Computed values

amorphous Ga2O3, Ga atom (neighbours O at 1.83, 1.86 and 1.91 Å; nearest metal Ga at 2.74 Å; 1.73 Å from the defect) with the most spin in its sphere at an O vacancy (charge +1; the missing O was bonded to 3 Ga; nearest metals Ga at 1.7 Å, Ga at 1.7 Å, Ga at 1.8 Å, Ga at 3.7 Å and Ga at 3.7 Å)
functional: r2SCAN meta-GGA
remark: not checked against measurements; a learned potential made the glass; this method's Ga and In couplings were 30 to 70% too small in two measured radicals; the isotropic part lacks core polarization; this form is never the stable one in HSE06
isotropic ⁶⁹Ga hyperfine coupling: 1462 MHz
principal ⁶⁹Ga hyperfine value (smallest in size): 1400 MHz
principal ⁶⁹Ga hyperfine value (middle in size): 1404 MHz
principal ⁶⁹Ga hyperfine value (largest in size): 1583 MHz

a-InGaZnO$_{4}$ (low density, 5.24 g/cc), Ga atom (neighbours O at 1.80, 1.82 and 1.90 Å; nearest metal Ga at 2.95 Å; 1.76 Å from the defect) with the most spin in its sphere at an O vacancy (charge +1; the missing O was bonded to 2 Ga and 1 Zn; nearest metals Ga at 1.8 Å, Ga at 1.8 Å, Zn at 2.2 Å, Ga at 3.2 Å and In at 3.4 Å)
functional: LAK on r2SCAN geometries
remark: not checked against measurements; a learned potential made the glass; the isotropic part lacks core polarization; this form is never the stable one in HSE06
isotropic ⁶⁹Ga hyperfine coupling: 842 MHz
principal ⁶⁹Ga hyperfine value (smallest in size): 789 MHz
principal ⁶⁹Ga hyperfine value (middle in size): 794 MHz
principal ⁶⁹Ga hyperfine value (largest in size): 943 MHz